* 1L α-In2Se3 (octahedral In down) contacted by HfTe2: r2SCAN+rVV10 with HSE06 band edges (remark: this method failed a lab check: a barrier's change between two contacts, against spectra) Φ_Bn -0.133 eV, Φ_Bp 1.67 eV
* F-43m CdTe(100) contacted by I4/mmm Mn2Au(001): r2SCAN+rVV10 with HSE06 band edges (remark: this method failed a lab check: a barrier's change between two metals on one substrate) Φ_Bn 0.348 eV, Φ_Bp 0.944 eV